Calculated properties

| Crystal | System | Theory | Remark | Vertical displacement of Si(NH<sub>2</sub>) at 6.63 fs [Å] | Vertical displacement of Si(NH<sub>2</sub>) at 14.79 fs [Å] | Vertical displacement of Si(NH<sub>2</sub>) at 24.56 fs [Å] | Vertical displacement of Si(NH<sub>2</sub>) at 43.01 fs [Å] | Vertical displacement of Si(NH<sub>2</sub>) at 70.24 fs [Å] | Vertical displacement of Si(NH<sub>2</sub>) at 97.23 fs [Å] |
|---|---|---|---|---|---|---|---|---|---|
| rearranged form of amorphous Si3N4 with NH2 and NH | recoil ejection of Si(NH2) from the surface, kick along the outward normal to the group Si(NH2) as a whole, which has 3 Si-N bonds to the surface and whose Si lies 2.25 Å below the highest atom, 1.16 nm² cell at 0 K, one trajectory after a recoil of 15.18 eV | r2SCAN molecular dynamics | a learned potential made the glass | 0.520 | 1.06 | 1.51 | 2.02 | 2.52 | 3.02 |